Computed values

compound  case  functional  remark  result
subsurface S interstitial in Nb(110)  1.6 S atoms/nm², most stable site up to 2.15 Å deep  rev-vdW-DF2  a host atom moved far off its site  S z-coordinate relative to the top atoms of the clean slab (positive towards vacuum) -0.42 Å; nearest S–Nb separation 2.31 Å; net charge on sulfur (Bader partitioning) -1.36 e
interstitial S atom in the subsurface layers of the Ni/Si-terminated NiSi(010) slab  axes b < a < c, 1.7 S atoms/nm², most stable site up to 2.15 Å deep  rev-vdW-DF2  metastable, as a structure with a displaced host atom lies over 1 eV lower  S z-coordinate relative to the top atoms of the clean slab (positive towards vacuum) -1.34 Å; nearest S–Si separation 2.12 Å; nearest S–Ni separation 2.13 Å; net charge on sulfur (Bader partitioning) -0.90 e
atomic S on the ferromagnetic Ni(111) surface  2.1 S atoms/nm², most stable site  rev-vdW-DF2  -  S z-coordinate relative to the top atoms of the clean slab (positive towards vacuum) 1.60 Å; nearest S–Ni separation 2.13 Å; net charge on sulfur (Bader partitioning) -0.38 e; shift in the total slab moment -0.6 μ_B